AgCdGaTe3 (space group Cm) was studied in r²SCAN+rVV10, where its formation enthalpy equals -0.4 eV per atom.

Sb4SiS7 (space group P-3m1) was studied in the Bethe-Salpeter equation for an X-ray absorption spectrum (on r²SCAN's bands), where its BSE-calculated cross-section σ at the first peak of the sulfur K-edge NEXAFS spectrum equals 0.47 Mb.

A (0001)-oriented surface of PbAlIO6 (space group P312) was studied in r²SCAN+rVV10 (remark: may be polar), where its surface formation energy equals 1.5 J/m^2.

Ca2TiSnSi2O10 (space group P-1) was studied in DFT-HSE06, where its calculated band-gap energy equals 5.1 eV.

Within r²SCAN+rVV10, Y3Te2Se2 (space group C2/m) is found to have a mean atomic volume of 29 A^3/atom.

Within DFT-r2SCAN, MgHg4Te5 (space group I-4m2) is found to have an electron-phonon coupling strength calculated with r2SCAN at a hole concentration of 0.05 per atom of 0.168, an Allen–Dynes log-average phonon frequency (0.05 holes/atom, r2SCAN) of 4.9 meV, a r2SCAN superconducting transition temperature from anisotropic theory with 0.05 holes per atom of 0.0 K and a r2SCAN T_c for p-type doping of 0.05 holes per atom of 0.0 K.

Within Boltzmann equation in r²SCAN+U, MgMo2O4 (space group Fd-3m) is found to have a relative contribution of phonon coherences to the lattice thermal conductivity at 300 K (BTE, r2SCAN+U) of 1.59 % and an average frequency-normalised phonon broadening at 300 K from r2SCAN+U Boltzmann transport calculations of 0.50 %.

Within r²SCAN+rVV10, NbSeSCl2 (space group C2/m) is found to have a shear modulus μ of 17 GPa and a modulus of elasticity of 44 GPa.

Within DFT-r2SCAN, K3Nb8O10F4 (space group P4mm) (remark: the magnetic order is undecided) is found to have a magnetic moment of 0.0 μB per atom.

Within r²SCAN+U with independent particles and HSE06's gap, where absorption reaches 1 per μm, Ba2Fe2As4O11 (space group I4/mcm) (gap: HSE06, wavelength: 589, thickness: 500) is found to have a threshold energy hν for an absorption coefficient of 1 per micron of 3.84 eV.

Within r²SCAN+U, Cu2Ti3O8 (space group C2/m) is found to have a shear modulus μ of 67 GPa and a modulus of elasticity of 175 GPa.

The (111) surface of Au2TeS2 (space group C2/m) was studied in r²SCAN+rVV10, where its surface formation energy equals 0.3 J/m^2.